Computed values

crystal; symmetry; case; theory; remark; result; experiment
hexagonal InAgBa6; P-6m2, No. 187; at 0.5 GPa; PBEsol; doubtful; "c 5.910 angstrom; mean distance to the closest neighbouring atom 3.648 angstrom; shortest In–neighbor distance in the first coordination shell 3.640 angstrom"; -
cubic zirconium diselenide; Fm-3m, No. 225; -; r²SCAN; -; cell volume per atom 23.8 Å^3/atom; -
hexagonal MoWS2Se2; P-6m2, No. 187; +1% uniaxial strain along [1-100], other dimensions held; PET-OMat-S+D3(BJ) (machine-learned potential); -; "strain energy 1.162 meV/atom; uniaxial stress σ (positive in tension) 1.977 GPa"; -
rhombohedral SnPbSeTe; R3m, No. 160; -; PBE; -; E_f -0.42 eV atom⁻¹; -
cubic AlRuLa2O6; Fm-3m, No. 225; -; MACE-MPA-0 (machine-learned potential); -; cell volume per atom 11.9 Å^3/atom; -
orthorhombic AlGa2As3; Imm2, No. 44; +1% uniaxial strain along [010]; PBEsol; -; cell volume per atom 23.1 Å^3/atom; -
hexagonal CuPt; P-6m2, No. 187; -; PBEsol; doubtful: it includes the strain energy of another functional's geometry; ΔE relative to Cmmm -53.41 meV/atom; -
trigonal K2BaS2; P-3m1, No. 164; -; r²SCAN; -; "G_Hill 13.90 GPa; Hill-averaged Young's modulus 35.89 GPa; single-crystal elastic constant C11 48.74 GPa; single-crystal elastic constant C12 20.41 GPa; single-crystal elastic constant C13 20.95 GPa"; -
orthorhombic Ga5Ni2Gd3Ge4; Immm, No. 71; -; PBE+U; -; magnetic moment per atom 1.53 μB/atom; -
Pb8S6SeTe; R-3m; -0.5% uniaxial strain along [0001]; WC; -; cell volume per atom 27.4 Å^3/atom; -
monoclinic Ga3PAs2; Cm, No. 8; -1% uniaxial strain along [010]; GFN1-xTB (tight binding); -; "strain energy 0.590 meV/atom; uniaxial stress σ (positive in tension) -0.846 GPa"; -
tetragonal AlInGa6N8; P-42m, No. 111; -0.5% biaxial strain in the (001) plane; PBEsol; -; "a 4.521 angstrom; c 9.123 angstrom; theoretical density 5.985 g/cm^3; mean distance to the closest neighbouring atom 1.941 angstrom; shortest N–neighbor distance in the first coordination shell 1.892 angstrom; longest N bond length in the first coordination shell 2.113 angstrom"; -
tetragonal Ni3Co3FeMn; P4mm, No. 99; -; PBE; -; cell volume per atom 11.3 Å^3/atom; -
platinum diselenide; -; two-dimensional crystal, +4% uniaxial strain in its plane, at right angles to a shortest lattice vector, other dimensions held; HSE06@PBE; -; electron affinity χ 4.31 eV; -
TiNbCN; P3m1; -; PET-OMat-S (machine-learned potential); -; min. optical phonon freq. at Γ (imag. as negative) 177.3 1/cm; -
rhombohedral InBP2; R3, No. 146; -; LDA; -; cell volume per atom 19.4 Å^3/atom; -
orthorhombic MoWTaP3; Amm2, No. 38; -; PBEsol; -; "a 3.214 angstrom; cell parameter along the b axis 3.237 angstrom; c 16.86 angstrom; theoretical density 10.49 g/cm^3; mean distance to the closest neighbouring atom 2.459 angstrom; shortest W–neighbor distance in the first coordination shell 2.452 angstrom"; -
Sb4GaVS10; Cm; -; PBE; -; E_f -0.31 eV atom⁻¹; -
sphalerite-type cadmium telluride; -; -; PBE; -; direction-averaged hole mass m_h (harmonic mean) 0.139 m_0; hole mass = 0.63 m_e (zincblende, 300 K)
cubic NiMoSi; F-43m, No. 216; on the lattice of MoIrSi; PBEsol; -; "mean distance to the closest neighbouring atom 2.513 angstrom; average distance from the Ni site to its 8 nearest neighbors 2.513 angstrom"; -
trigonal AlGa2Sb3; P3m1, No. 156; -; PET-OMat-S (machine-learned potential); -; single-crystal elastic constant C44 25.85 GPa; -
Zr2S3Se; P-6m2; -; GFN1-xTB (tight binding); doubtful: it relaxed to a cell whose proportions differ from the given one's by over 8%; cell volume per atom 21.8 Å^3/atom; -
Chevrel phase InMo6S8; -; -; PET-OMat-S (machine-learned potential); -; cell volume per atom 18.9 Å^3/atom; -
HfZrC2; P4/mmm; -4.5% uniaxial strain along [100], other dimensions held; PBE; -; min. optical phonon freq. at Γ (imag. as negative) 184.8 1/cm; -